Simulation summary

Q: What does DD-r2SCAN give for Hf-site Ca (Ca$_{Hf}$) in m-HfO$_2$ (most favourable atomic arrangement for each defect charge) (remark: a doubtful state; not checked against measurements)?
A: The lowest principal value of the force dipole tensor at defect charge q = 0 (positive when it dilates the crystal) is 0.6 eV, the middle principal value of the elastic dipole tensor P$_{ij}$ at q = 0 (positive = expands the crystal) is 9.8 eV and the largest principal value of the elastic dipole tensor in charge state 0 (positive for lattice expansion) is 17.9 eV.